First-principles data

compound  system  method  remark  result
reaction Ru(EtCp)(dmpd)* → Ru(dmpd)* + (EtCp)* on Ru(0001) precovered with 7.5 O per nm²  1.59 nm² cell, dmpd: 2,4-dimethylpentadienyl  harmonic transition-state theory on rev-vdW-DF2  this method missed its lab check on clean surfaces' barriers; DFT didn't follow the whole path; may be too fast, as any rise to the separated fragments isn't counted  log10 of the forward rate constant in s⁻¹ at 200 °C -2.6; log10 of the forward rate constant in s⁻¹ at 300 °C 0.1; log10 of the forward rate constant in s⁻¹ at 400 °C 2.1
CH* + O* → OH* + C* on the Mo(321) surface  -  harmonic transition-state theory on rev-vdW-DF2  this method missed its lab check on barriers  log10(k_f/s⁻¹) at 200 °C, per site at unit coverages 0.3; log10(k_f/s⁻¹) at 300 °C, per site at unit coverages 2.5; log10(k_f/s⁻¹) at 400 °C, per site at unit coverages 4.1; 300 °C reverse rate constant per site at unit coverages, log10(k/s⁻¹) 7.9